{"formula": "the gas-phase reaction Pt(acac)2 → Pt(acac) + acac", "case": "acac: acetylacetonato", "xc": "PBE0-D3(BJ)", "Pt-L bond length in the reactant (L = leaving ligand, bound through O) [Å]": 1.976, "total Mayer-Wiberg bond order to the leaving ligand": 0.88, "total Bader charge of the departing ligand in the reactant complex [e]": -0.51, "electronic bond dissociation energy without fragment relaxation [kJ mol⁻¹]": 549}
{"formula": "gas-phase reaction Pt(thd)2 → Pt(thd) + thd", "case": "thd: 2,2,6,6-tetramethyl-3,5-heptanedionato", "xc": "PBE0-D3(BJ)", "Pt-L bond length in the reactant (L = leaving ligand, bound through O) [Å]": 1.971, "total Mayer-Wiberg bond order to the leaving ligand": 0.88, "total Bader charge of the departing ligand in the reactant complex [e]": -0.51, "electronic bond dissociation energy without fragment relaxation [kJ mol⁻¹]": 554}